First-principles data

- amorphous phase of Zr₃Al, quenched from the liquid, stationary atoms: r2SCAN + Kubo-Greenwood on PBEsol geometries (remark: this method missed its lab check on glasses; a learned potential made the glass) resistivity at 0 K 161 uOhm cm
- AlN(0001) with co-adsorbed H on surrounding sites, reaction GeH4(g) + NH2* → NH(GeH3)* + H2(g) (exchange with a surface group; the two bonds swap partners) at a surface Al atom, H coverage of 3/4 monolayer, adjacent Al-H group, surface supercell of 1.00 nm²: RPBE//r2SCAN+rVV10 (remark: not checked against measurements; the surface rearranged as it relaxed) binding energy before reaction (negative if bound) -0.25 eV, reaction energy ΔE, separated reactants → separated products 0.61 eV, energy change from separated reactants to products still adsorbed on the surface 0.51 eV, energy needed to release the adsorbed product into the gas phase 0.10 eV
- amorphous indium gallium zinc oxide with an atomic ratio of In:Ga:Zn = 2:3:1, O atom (neighbours Ga at 1.88 Å (which has 4 O), Zn at 1.94 Å (4 O), In at 2.33 Å (5 O); 1.53 Å from the defect) at an O vacancy (charge +2; the missing O was bonded to 2 In, 1 Ga and 1 Zn; nearest metals Ga at 1.7 Å, Zn at 2.1 Å, In at 2.4 Å, In at 2.5 Å and In at 3.5 Å): r2SCAN with a full core hole (remark: such values missed their lab check; a learned potential made the glass; includes a lasting rearrangement of the glass) ΔE_onset (O K-edge XAS, relative to the same atom without the defect) -0.02 eV, shift of the intensity-weighted mean energy of the O K-edge absorption vs. the same atom with the defect absent -1.11 eV
- CH₂CH* → CH₂* + CH* on Si/Ti-terminated Ti₅Si₃(0001): optB88-vdW//rev-vdW-DF2 (remark: the same calculation in rev-vdW-DF2 missed its lab check; the program warned about an electronic state) activation barrier relative to the adsorbed reactant 1.00 eV
- α-quartz SiO2(0001) with 9.7 geminal silanols per nm², reaction O-H* + WF6 → O-WF5* + HF (first ligand exchange), simulation box cross-sectional area: 1.44 nm2: transition-state theory on RPBE//r2SCAN+rVV10 (remark: r2SCAN+rVV10 missed its lab check on barriers; a lower path may exist) base-10 logarithm of the forward reaction rate (s⁻¹ per vacant site) for the gaseous reactant at 1 Torr and 100 °C -22.8, base-10 logarithm of the forward reaction rate (s⁻¹ per vacant site) for the gaseous reactant at 1 Torr and 200 °C -18.0, base-10 logarithm of the forward reaction rate (s⁻¹ per vacant site) for the gaseous reactant at 1 Torr and 300 °C -14.7, base-10 logarithm of the forward reaction rate (s⁻¹ per vacant site) for the gaseous reactant at 1 Torr and 400 °C -12.5
- amorphous In-Ga-Zn oxide (In:Ga:Zn = 2:1:3), In atom (neighbours O at 2.07, 2.20, 2.25 and 2.36 Å; H at 1.76 Å; nearest metal In at 3.29 Å; 1.76 Å from the defect) at an O vacancy holding two H (charge 0; as two H on metals; the missing O was bonded to 3 In and 1 Zn; nearest metals In at 2.0 Å, Zn at 2.3 Å, In at 2.5 Å, In at 2.5 Å and Zn at 2.6 Å): HSE06 on r2SCAN geometries (remark: such values missed their lab check, which had only other elements; a learned potential made the glass) C_Q(¹¹⁵In) -480 MHz, electric field gradient asymmetry parameter 0.07
- gaseous MoCl(PMe3)2, name: chlorobis(trimethylphosphine)molybdenum: binary-encounter-Bethe (BEB) theory on G0W0 levels//ωB97X-D3(BJ) (remark: not checked against measurements) total electron impact ionisation cross-section at 8 eV 1.41 Å², total electron impact ionisation cross-section at 10 eV 3.00 Å², total electron impact ionisation cross-section at 12 eV 5.52 Å², total electron impact ionisation cross-section at 15 eV 10.3 Å², total electron impact ionisation cross-section at 20 eV 19.3 Å², total electron impact ionisation cross-section at 30 eV 31.0 Å²
- S replacing Mo at the coincidence heterointerface of the tetragonal polymorph of MoSi₂, (110) face, and the N-terminated (0001) face of WC-prototype TaN, solute at the most compressed of the Mo sites, 0.71 nm² of interface per solute, matching 4:9 surface unit cells, rotated 0.1°, TaN at 2.8% and 2.5% strain: r2SCAN meta-GGA (remark: not checked against measurements; an idealized interface, with no sites tried inside the TaN) segregation energy E_seg (zero: solute substituting in bulk MoSi₂, negative: bound) -4.66 eV
- HfS₂(0001) (P3̄m1), 1T, slab thickness 17.6 Å, relaxed in 1×1, interplanar spacing at the cut 3.00 Å, S outermost on both surfaces, outermost S atom: r2SCAN+rVV10 atomic displacement along the outward surface normal from the bulk-truncated position 0.00 Å, magnitude of the lateral shift from the unrelaxed bulk position 0.00 Å, Bader effective charge Q -1.09 e, minimum S-Hf distance 2.54 Å
- reaction SiH3Cl* → SiH2Cl* + H* on Si-terminated tetragonal MoSi2(112) precovered with 3.6 (Cp) per nm², slab area 1.65 × 10⁻¹⁴ cm² per cell: RPBE//rev-vdW-DF2 (remark: the layer rearranges into a higher form than its reference, and a lower one may exist; the search may have missed a lower arrangement of the layer) reverse activation energy relative to the separately adsorbed products 0.91 eV, transition-state energy referenced to the vapor-phase reactant 1.61 eV
- an extra Ni atom in organosilicate glass (SiCOH) with one methyl group to three Si, charge -1, Fermi level at mid-gap, mean over cells' lowest sites: r2SCAN+rVV10 on r2SCAN geometries (remark: not checked against measurements; the glass is a bond-switching model) solution energy with bulk nickel as the reference state 5.00 eV, solution energy relative to a free nickel atom 0.15 eV
- SiH₃SiH₂ adsorbed on Ru/Si-terminated CsCl-type RuSi(110) precovered with 8.2 Si per nm², slab area 0.97 × 10⁻¹⁴ cm² per cell: RPBE//rev-vdW-DF2 (remark: the same calculation in rev-vdW-DF2 missed its lab check on clean surfaces; the surface itself rearranges; an adsorbed state may be short-lived; a bond is so stretched that an adsorbate may be little more than its pieces; the clean surface was searched harder than the layer) coverage-induced change in adsorption energy from the clean surface (positive if weaker) 1.29 eV
- SiF4 adsorbed on hydroxylated bixbyite In2O3(111), with 3.4 bridging OH per nm², coverage 0.56 per nm², intact: r2SCAN+rVV10 net atoms-in-molecules (Bader) charge on the adsorbate -0.07 e, vacuum level shift ΔE_vac due to adsorption 0.82 eV
- Pt_i in a-SiN:H ([H] = 20 at.%), most stable site in each amorphous cell, cell-averaged: HSE06 on r2SCAN geometries (remark: not checked against measurements; the glass is a bond-switching model; charge or spin leaves the guest in some cells; this method may prefer other sites) (+2/0) charge transition level above the VBM 1.05 eV
- monoclinic ZrO2 (P21/c), Cr on Zr's site, charge +2: r2SCAN meta-GGA (remark: such values missed their lab check, which had only other elements; metastable, as the same atoms form a lower defect; the ground state's spin is unsure) Zr 3d EB(defective) − EB(pristine) in the initial-state picture for an atom 3.2 Å from the defect centre 0.37 eV, Zr 3d EB(defective) − EB(pristine) in the initial-state picture for an atom 3.4 Å from the defect centre 0.39 eV, Zr 3d EB(defective) − EB(pristine) in the initial-state picture for an atom 3.5 Å from the defect centre 0.21 eV, initial-state Zr 3d BE shift vs. pristine bulk (one atom at 3.6 Å from the defect center, lower-valued of 2 distinct environments there) 0.23 eV, initial-state chemical shift of the zirconium 3d binding energy, referenced to the perfect lattice, for the atom with the higher value of 2 distinct kinds lying 3.6 Å from the centre of the defect 0.35 eV, Zr 3d core-electron binding energy shift ΔCEBE referenced to defect-free bulk (initial-state model, mean of 2 atoms at a distance of 3.9 Å from the defect centre) 0.57 eV
- amorphous indium gallium zinc oxide with an atomic ratio of In:Ga:Zn = 10:1:1, H atom (neighbours In at 1.92 Å (which has 4 O), In at 1.97 Å (5 O); nearest O at 2.47 and 2.53 Å) at interstitial H (charge -1; as H on metal; nearest metals In at 1.9 Å, In at 2.0 Å, Zn at 2.5 Å, In at 3.0 Å and In at 3.6 Å): r2SCAN meta-GGA (remark: such values missed their lab check, which had only other elements; a learned potential made the glass; usually not the lowest form at this charge) ²H quadrupole coupling constant C_Q 0.034 MHz, electric field gradient asymmetry parameter 0.69
- ferroelectric orthorhombic HfO₂, Zr–Ta defect pair (Zr(Hf)–Ta(Hf)), charge 0, spin 1/2, about C1 symmetry, nucleus: Zr with 7 O at 2.04 to 2.28 Å, part of the defect, 3.77 Å from the atom with the most spin: r2SCAN on HSE06 geometries (remark: hardly checked against measurements for such a metal; the isotropic part is numerically unsure by about 3 MHz; the electron may be partly the host's own; the isotropic part lacks core polarization; in a test radical the isotropic part was over 25% off the all-electron value) isotropic hyperfine parameter a for zirconium-91 6.77 MHz
- Al-adatom defect on free-standing monolayer SnSe in the puckered phase: HSE06 hybrid DFT (remark: such sites, shapes and spins missed their lab check) N_↑ − N_↓ (q = -1) 0.0 Bohr magnetons, dNN(Al–Se), q = -1 2.68 Å, Al atom height h relative to the outer atomic plane of the sheet at charge -1 1.31 Å, Bader (QTAIM) charge of the Al atom, q = -1 0.72 e
- Si(100) slab with I surface coverage of 13.5 atoms per square nanometre, built from the bare p(2×2) surface with buckled dimers, periodic surface cell, 1.18 nm² in area: r2SCAN+rVV10 (remark: a rebuilt layer, which a real surface needn't reach; from a provisional projection) I-Si ICOHP (avg.), added I attached to 1 Si -5.10 eV, mean iodine–silicon bond order (ICOBI) for added iodine bound to 1 Si 0.89
- amorphous indium gallium zinc oxide with an atomic ratio of In:Ga:Zn = 3:1:1, O atom (bonded to 2 In and 1 Ga at 1.82 to 2.19 Å), defect-free, melt-quenched sample 7: r2SCAN meta-GGA (remark: such values missed their lab check; a learned potential made the glass) ¹⁷O quadrupolar coupling constant C_Q 3.77 MHz, electric field gradient asymmetry parameter 0.42
- SiH₂I adsorbed on Si-terminated TaSi₂(101̄2) precovered with 6.5 I per nm², slab area 1.53 × 10⁻¹⁴ cm² per cell: r2SCAN+rVV10//rev-vdW-DF2 (remark: the same calculation in rev-vdW-DF2 missed its lab check on clean surfaces; the surface itself rearranges; the layer rearranges into a higher form than its reference, and a lower one may exist; the search may have missed a lower arrangement of the layer) E_form (ref. SiH₄(g), HI(g), H₂(g)) -0.26 eV, coverage-induced change in adsorption energy from the clean surface (positive if weaker) 1.61 eV
- a single H adatom on Al(110): r2SCAN+rVV10 nearest-neighbour distance to Al at the preferred adsorption site 1.60 Å, vertical adatom height in the most favourable adsorption site, referenced to the clean surface's outermost atom 1.83 Å, q_Bader at the most stable adsorption site -0.73 e, abs(μ_spin) on the adatom (Hirshfeld, lowest site) 0.00 Bohr magnetons
- bare β-Si3N4(0001), band of the N-C stretch of CH2 bonded to C and N (mixed with the rock of CH3 bonded to C; the 2nd highest in wavenumber of 4 such; one mode per cell) at the reacting site after the step Hf(NEtMe)4 → Hf(NEtMe)3* + NEtMe*, 1.5 nm² cell: r2SCAN+rVV10 (remark: not checked against measurements; the product may have lower forms) out-of-plane IR intensity per cell 0.1 km/mol
- rutile TiO₂ (P4₂/mnm), Ti-site Ru (Ru(Ti)), overall spin moment 1 μB when the defect charge is -1, 0 μB when it is -2: r2SCAN + one-dimensional multiphonon theory with HSE06 coupling (remark: depends on the cell's size; other routes probably dominate; such values missed their lab check badly, and real capture can be far faster) electron-capture cross section of the -1 charge state at 300 K, direct multiphonon process 2.4e-18 cm²
- Ir atom inserted into amorphous La₂Hf₂O₇, defect charge 0, energetically preferred site of each cell, arithmetic mean over cells: r2SCAN meta-GGA (remark: this method missed its lab check; a learned potential made the glass) shortest Ir–X distance (X = any atom) 1.98 Å
- surface reaction CH₃CH₂OH(ads) → CH₃CH₂O(ads) + H(ads) on Rh(111) precovered with 1.9 ethylcyclopentadienyl groups per nm², slab area 1.57 × 10⁻¹⁴ cm² per cell: optB88-vdW//rev-vdW-DF2 (remark: not checked against measurements) ΔrE for separately adsorbed species -0.12 eV
- SiH₃Cl* scission to SiH₃* + Cl* on Si-terminated PtSi (011) (axis convention b < a < c) precovered by 5.1 F nm⁻², slab area 1.58 × 10⁻¹⁴ cm² per cell: harmonic transition-state theory on RPBE//rev-vdW-DF2 (remark: the reactant is unbound in this method, so this means little) log10 k_fwd (s⁻¹) at 200 °C -8.9, log10 k_fwd (s⁻¹) at 300 °C -5.4, log10 k_fwd (s⁻¹) at 400 °C -2.9
- regular Si-O bond near the interface of HfO2/nitrided SiO2 on Si(001), 1.4 Å into the amorphous SiO2 from interface 2, the first interface of SiO2 with HfO2, total charge 0, reaction: Si-O + H2O → Si-OH + H-O: r2SCAN+rVV10 (remark: one path at one site in one model; not checked against measurements) ETS − E(site⁰) − E(H₂O, gas) 0.58 eV, relative energy of the final state (zero: separated neutral site and H₂O gas molecule) 0.17 eV
- amorphous indium gallium zinc oxide with an atomic ratio of In:Ga:Zn = 1:4:1, O atom (bonded to 1 In and 2 Ga; to 3 Ga without the defect; 2.56 Å from the defect) at interstitial H (charge -1; as H on metal; nearest metals Ga at 1.7 Å, Zn at 1.9 Å, Ga at 2.5 Å, Ga at 2.6 Å and Ga at 3.2 Å): HSE06 on r2SCAN geometries (remark: such values missed their lab check; a learned potential made the glass; usually not the lowest form at this charge) ¹⁷O quadrupolar coupling constant C_Q 5.44 MHz
- product complex of the gas-phase protolysis Rh(EtCp)(chd) + HI → Rh(chd)I + EtCpH, singlet; EtCpH: 1-ethylcyclopentadiene, chd: 1,3-cyclohexadiene: ωB97X-D3(BJ) H-C bond distance (bond that forms during the reaction) 1.10 Å, MBO(H–C) for the bond formed during the reaction 0.94
- MFM capacitor at V = 0 (film: Pca21 Hf₀.₅Zr₀.₅O₂ (001), both electrodes: TiN (111) with N termination), 8 cation planes thick, ordered alloy, rock-salt TiN strained to fit the film, abrupt single-domain model, polarization counted from cubic fluorite, with 1/2 O added for each outermost cation at its top interface, at the bottom electrode: PBEsol on r2SCAN+rVV10 geometries (remark: the same calculation in r2SCAN+rVV10 missed its lab check; an electrode reconstructed; includes any change in the interface's bonding) change in electron Schottky barrier height on polarization reversal (P away from minus toward the electrode) -2.00 eV
- N on O's site near the interface of amorphous HfO2 on amorphous InGa3Zn2O8, 5.5 Å into the amorphous HfO2 from interface 1, at a site bonded to 4 Hf: HISS (remark: one site in one model; includes a wider rearrangement of the stack; not converged with the cell's size; the same calculation in HSE06 missed its lab check) ε(+5/+4) − E_VBM, a-InGa₃Zn₂O₈ 2.38 eV, ε(+4/+2) − E_VBM, a-InGa₃Zn₂O₈ 2.93 eV